Calculated properties

| crystal | symmetry | case | theory | result |
|---|---|---|---|---|
| YTaS4 | P2/m, No. 10 | - | r2SCAN+D3(BJ) | hole effective mass mh* harmonically averaged over directions 0.664 m_e; GH 25.65 GPa; E_Hill 62.32 GPa; Voigt-Reuss-Hill Poisson ratio ν_VRH 0.215 |
| γ-Mg2GeO4 | - | at p = 5 GPa | r2SCAN meta-GGA | hole effective mass mh* harmonically averaged over directions 0.951 m_e |